With DFT (PBEsol), we obtain for BaMg₅Ga₂ (space group Immm) a DOS near EF (about ±0.2 eV) of 0.413 states/eV per atom. With HISS+SOC, we obtain for CrW₃C₂N₂ (space group P3m1) a volume of 9.5 A^3/atom. With DFT (PBEsol), we obtain for Mn₃NbFe₂ (space group P4/mmm) a formation energy per atom of 0.10 eV per atom. With hybrid DFT (HSE06), we obtain for Mo₃Co₄Sn₂ (space group P-3m1) (+2.25% [1-100]/[0001] shear strain) a magnetic moment per atom of 0.85 μ_B/atom. With hybrid DFT (HSE06), we obtain for N-diniobium pentoxide (biaxial ε∥ = +2%, (001) plane) an electron effective mass of 0.81 m_e. When unstrained Nb2O5 (phase not stated) is measured, the electron mass is 3 m_e (density-of-states). Calculations on TiW₂Al₂ (space group P4/mbm) with DFT (r2SCAN) yield a c33 of 324.1 GPa, a c44 of 144.3 GPa, an isotropic Poisson ratio (VRH) of 0.238, a polycrystalline P-wave velocity of 5.931 km s⁻¹, a transverse elastic wave velocity in the polycrystal of 3.478 km s⁻¹ and an elastic Debye temperature θD of 461.6 K. With HSE12s, we obtain for Nb₃Pd₄Si₄ (space group Immm) a volume of 15.1 A^3/atom. With DFT (PBEsol), we obtain for ordered InP₀.₅As₀.₅ (space group P-4m2) a volume of 26.8 A^3/atom. Calculations on PbMn₂S₆ (space group P-31m) with DFT (r2SCAN) (remark: not the ground state) yield a DOS near EF (about ±0.2 eV) of 0.406 states/eV per atom, a DOS spin polarization near EF of 51.59 % and a maximum spin magnetic moment on a single atom of 2.966 Bohr magnetons. With hybrid DFT (HSE06), we obtain for Nb₇Ru (space group I4/mmm) a bulk modulus B0 of 203 GPa. Calculations on CoPdAuAgSn₄ (space group Cm) with HISS yield a calculated E_gap of 0.00 eV. Calculations on LiAg2TaSe4 (space group I-4) (-3% uniaxial strain along [100]) with SG4 (remark: doubtful) yield a reciprocal of the direction-averaged inverse hole effective mass of 1.299 m_e. Calculations on ReSSe (space group R3m) with optB88-vdW yield a formation energy per atom of -0.26 eV per atom. Calculations on ordered Si₀.₅Ge₀.₄Sn₀.₁ (space group Imm2) (uniaxially strained by +2.4% along [001]) with hybrid DFT (HSE06) yield a length of lattice vector a of 3.956 Å, a lattice constant b of 3.961 Å, a lattice constant c of 28.92 Å, a ρ of 4.028 g/cm³, an average nearest-neighbor distance ⟨dNN⟩ of 2.430 Å and a d_min(Si–first shell) of 2.387 Å. With PET-OMat-S (machine-learned potential), we obtain for Tl2Al3P3S3 (space group Pmm2) a volume of 24.6 A^3/atom. Calculations on ordered Ba₀.₅Ca₀.₅HfO₃ (space group Pmm2) with vdW-DF-cx yield an electron effective mass of 0.59 m_e. With hybrid DFT (HSE06), we obtain for ordered Sr₂Zn₀.₅Cd₀.₅Pb₂OS₆ (space group P-4) (remark: doubtful) a reciprocal of the direction-averaged inverse hole effective mass of 0.526 m_e. With DFT (PBEsol), we obtain for Cs₂NiF₄ (space group I4/mmm) (remark: doubtful) an electron effective mass of 4.18 m_e. With TM, we obtain for FeCSi (space group C2/m) (spin polarization neglected) (remark: doubtful: it includes the strain energy of another functional's geometry) a total energy with respect to the ferromagnetically initialised solution of 44.57 meV per Fe atom. With DFT (PBEsol), we obtain for HfV5 (space group Cmmm) a calculated E_gap of 0.00 eV. With mBJ, we obtain for ferroelectric orthorhombic hafnium(IV) oxide (uniaxially strained by -0.75% along [001]) a reciprocal of the direction-averaged inverse hole effective mass of 2.086 m_e. Calculations on W₂Fe₃P (space group P6₃/mmc) with DFT-LDA yield a DOS near EF (about ±0.4 eV) of 1.318 states/eV per atom, a DOS spin polarization near EF of -15.39 % and a maximum spin magnetic moment on a single atom of 0.418 Bohr magnetons. With DFT (PBEsol), we obtain for ZrCd₂Sb (space group I-4m2) a DOS near EF (about ±0.2 eV) of 0.494 states/eV per atom, an average electron speed at the Fermi level of 4.316 10⁵ m/s, a shear modulus (VRH average) of 43.02 GPa, a Young's modulus (Voigt–Reuss–Hill average) of 111.6 GPa, a c11 of 129.3 GPa and a c12 of 85.88 GPa. Calculations on TaGe2 (space group P6222) with DFT (r2SCAN) yield a formation energy per atom of -0.19 eV per atom.